Computed values

KAgCu2Br4 (#23) was studied in evGW0@r2SCAN, where its theoretical band gap equals 3.44 eV.
Within WC, HfMoC (#157) is found to have a theoretical band gap of 0.00 eV.
Within r²SCAN, Tl2At3 (#141) is found to have a theoretical band gap of 0.00 eV.
Within HSE06, Mn2CdZnO4 (#121) (on the lattice of Mg2CdZnO4) (remark: doubtful) is found to have a theoretical band gap of 0.29 eV.
Within PBEsol, YZrP2 (#12) is found to have a theoretical band gap of 0.00 eV.
AlTeAt (P-1) was studied in TASK, where its theoretical band gap equals 2.40 eV.
Within PBEsol+D3, ordered Ba0.5Sr0.5Te (#166) (+3% uniaxial strain along [11-20]) is found to have a theoretical band gap of 1.71 eV.
TiTa2VC3 (#160) was studied in LDA, where its theoretical band gap equals 0.00 eV.
Within HSE06, ordered Sc0.5Al0.5N (#160) (+1% biaxial strain in the (0001) plane) is found to have a theoretical band gap of 4.16 eV.
YbRu2P2 (#139) was studied in HISS, where its theoretical band gap equals 0.00 eV.
Within HISS, Si6GeCSn4 (#5) (+2.4% biaxial strain in the (001) plane) (remark: doubtful) is found to have a theoretical band gap of 0.32 eV.
Within HSEsol, La4RuZn (#65) is found to have a theoretical band gap of 0.00 eV.